DFT results

Calculations on the reaction O-H* + HfCp2Me2 → O-Hf(C5H5)2Me* + CH4 (HfCp2Me2 = bis(cyclopentadienyl)dimethylhafnium) at a full inhibitor layer of acetylacetone (enol) (bound by Hacac + OH* → C5H7O2* + H2O; 3.3 per nm²) on a-HfO₂ with a surface OH coverage of 6.7 per nm² (1.19 nm² cell, gas at 10 Pa) with transition-state theory on ωB97M-V//r2SCAN+rVV10 (remark: not checked against measurements; a spectator ligand has slipped on or left its metal; a surface atom is drawn up, over an unknown barrier; an unconfirmed saddle; one patch of a glass that a learned potential made; with estimated vibrations) yield a log10 of the net rate per site in s⁻¹, ignoring competing reactions (150 °C) of -25.4, a log10 of the net rate per site in s⁻¹, ignoring competing reactions (250 °C) of -21.0 and a log10 of the net rate per site in s⁻¹, ignoring competing reactions (350 °C) of -18.1.

Calculations on interstitial hydrogen in w-AlN (in the lowest form on its migration path) with r²SCAN (remark: a rival form or path lies close; not checked against measurements) yield a relaxation volume (charge +1, Fermi level at the valence band top) of 5.5 Å³ and a relaxation volume (charge +1, Fermi level at the conduction band bottom) of 12.3 Å³.

Calculations on Sn-substituted R3m InGaZnO₄ (In-site fraction 4%, dopant density 4.9×10²⁰ cm⁻³) (crystal with Ga and Zn in separate layers, periodic array of neutral dopants, at the undoped r2SCAN lattice, no spin-orbit coupling) with LAK on r2SCAN geometries (remark: the same calculation in HSE06 missed its lab check) yield a computed change in the band gap (undoped host with as many electrons in jellium) of 0.006 eV, a rise of the absorption edge (undoped host with as many electrons in jellium) of 0.773 eV, an optical effective mass (undoped host with as many electrons in jellium) of 0.359 m_e and a unscreened plasma energy (undoped host with as many electrons in jellium) of 1.37 eV.

With scalar-relativistic r2SCAN, we obtain for a single gas-phase pair of neutral Mg and Cl atoms (lowest electronic state found, positive if the Cl end is positive) a dipole moment (0.125 Å apart) of 3.02 D, a dipole moment (0.15 Å apart) of 3.08 D, a dipole moment (0.2 Å apart) of 3.30 D, a dipole moment (0.25 Å apart) of 3.58 D, a dipole moment (0.3 Å apart) of -0.60 D and a dipole moment (0.35 Å apart) of 1.33 D.